gaseous W(C2H4)(CO)4 (name: tetracarbonyl(ethylene)tungsten) was studied in ωB97M-V//ωB97X-D3(BJ), where its energy of the relaxed cation relative to the cation at the neutral geometry equals -0.23 eV and its anion relaxation energy (E_relaxed − E_neutral geometry) equals -0.53 eV.

Within DFT-r2SCAN, an In atom (bonded to 6 O; 3.59 Å from the defect) at an O vacancy (charge 0; the missing O was bonded to 2 Ga and 1 Zn; nearest metals Ga at 1.4 Å, Ga at 1.5 Å, Zn at 2.8 Å, In at 2.9 Å and In at 3.4 Å) in amorphous InGaZnO4 (remark: such values missed their lab check, which had only other elements; a learned potential made the glass; includes a lasting rearrangement of the glass; the sign means little, as η is near 1) is found to have a C_Q(¹¹⁵In) of 174 MHz and an asymmetry parameter of the nuclear quadrupole interaction of 0.93.

Within r2SCAN+rVV10, the polar Pca2₁ phase of Hf0.5Zr0.5O2 with 6.25 cat.% Ga and compensating vacancies on 1.56% of O sites (ε_xx = ε_yy = +1% referred to the polar phase's (001) plane, this phase's own lowest-energy orientation, one SQS realization, Hf15Zr15Ga2O63) is found to have a volume per cation site of 33.64 Å^3 and a σ_in-plane, mean (+ tensile, − compressive) of 2.3 GPa.

Within RPBE//rev-vdW-DF2, the surface reaction cyclo[C(C(CH)(CH3))CHCHC(CH3)CHCH](a) → cyclo[C(C(C)(CH3))CHCHC(CH3)CHCH](a) + H(a) on the Ru(0001) facet (remark: not checked against measurements) is found to have a ΔE of reaction with adsorbates at infinite separation of -0.23 eV.